* Pd2PtTe2 (No. 72): r2SCAN meta-GGA V_zz(Pt) -8.67 ×10²¹ V/m², EFG asymmetry parameter η at the Pt site 0.86
* CsLuHgTe3 (No. 63): r²SCAN+rVV10 V_zz(Hg) -13.0 ×10²¹ V/m², EFG asymmetry parameter η at the Hg site 0.67, modulus of the mercury nuclear quadrupole coupling e²Qq/h 121 MHz, highest NQR transition frequency for Hg 65.1 MHz
* La9Sn3N2 (No. 164): r2SCAN meta-GGA V_zz(N) -0.07 ×10²¹ V/m², modulus of the nitrogen nuclear quadrupole coupling e²Qq/h 0.035 MHz, highest NQR transition frequency for N 0.026 MHz
* Y3Ir2Si3 (No. 63): r2SCAN meta-GGA V_zz(Ir) 14.0 ×10²¹ V/m², EFG asymmetry parameter η at the Ir site 0.70, modulus of the iridium nuclear quadrupole coupling e²Qq/h 276 MHz, highest NQR transition frequency for Ir 149 MHz
* Hg2SnF6 (P-1): r²SCAN+rVV10 V_zz(Hg) -31.3 ×10²¹ V/m², EFG asymmetry parameter η at the Hg site 0.45, modulus of the mercury nuclear quadrupole coupling e²Qq/h 293 MHz, highest NQR transition frequency for Hg 151 MHz
* PtCu7Zn4 (No. 2): r2SCAN meta-GGA V_zz(Pt) 4.12 ×10²¹ V/m², EFG asymmetry parameter η at the Pt site 0.95
* Ba2PtBi6 (No. 164): r²SCAN+rVV10 V_zz(Pt) -5.92 ×10²¹ V/m², EFG asymmetry parameter η at the Pt site 0.00
* Sr2Rh4IrSn3 (No. 115): r2SCAN meta-GGA V_zz(Ir) 8.85 ×10²¹ V/m², EFG asymmetry parameter η at the Ir site 0.00
* Au2NiAl (No. 123): r2SCAN meta-GGA V_zz(Au) -13.7 ×10²¹ V/m², EFG asymmetry parameter η at the Au site 0.20, modulus of the gold nuclear quadrupole coupling e²Qq/h 181 MHz, highest NQR transition frequency for Au 91.0 MHz
* Fe14IrGa (Cmmm): r2SCAN meta-GGA V_zz(Ir) 15.1 ×10²¹ V/m², EFG asymmetry parameter η at the Ir site 0.25, modulus of the iridium nuclear quadrupole coupling e²Qq/h 297 MHz, highest NQR transition frequency for Ir 150 MHz
* Na3Pd3IrO8 (No. 12): r2SCAN meta-GGA V_zz(Ir) 42.5 ×10²¹ V/m², EFG asymmetry parameter η at the Ir site 0.28, modulus of the iridium nuclear quadrupole coupling e²Qq/h 838 MHz, highest NQR transition frequency for Ir 425 MHz
* Ca2Pd3AuAl4 (No. 115): r2SCAN meta-GGA V_zz(Au) 15.5 ×10²¹ V/m², EFG asymmetry parameter η at the Au site 0.00